DFT results

Si7Ge2C2Sn3 (Cm); WC (remark: doubtful: it includes the strain energy of another functional's geometry); ΔE_f 0.31 eV/atom
Y2C2IBr, free-standing 2D crystal; DFT (PBE); ΔE_f -1.09 eV/atom
Ta3Nb2VN6 (P-6); DFT (PBE); ΔE_f -1.13 eV/atom
Hf2TiSnS8 (Cm); PET-MAD-S 1.6+D3(BJ) (machine-learned potential); ΔE_f -1.48 eV/atom
TiTaGeSi3 (C2); DFT (PBEsol); ΔE_f -0.55 eV/atom
Cd3HgZn2Te6 (P1); PET-MAD-S 1.6 (machine-learned potential); ΔE_f -0.52 eV/atom
beta-TeO3; PBE+D4 (remark: doubtful: it includes the strain energy of another functional's geometry); ΔE_f -0.46 eV/atom [measured: formation enthalpy = -348 kJ/mol (298 K)]
InGa2As3 (Cmc21); PET-OMAD-S (machine-learned potential); ΔE_f -0.25 eV/atom
wolframite-type ScNbO4 (P2/c); DFT (PBEsol); ΔE_f -3.17 eV/atom
Ta2GaAg5 (P-4m2); MACE-MPA-0 (machine-learned potential); ΔE_f 0.36 eV/atom
ZnCd3S3Se (Amm2); RPBE (remark: doubtful: it includes the strain energy of another functional's geometry); ΔE_f -0.64 eV/atom
In2GaAlSb2As2 (Pmm2); PET-OMat-S (machine-learned potential); ΔE_f -0.19 eV/atom